Simulation summary

At the DFT-r2SCAN level, RaHfN2 (Pna21) shows a net magnetic moment of 0.00 μB per atom.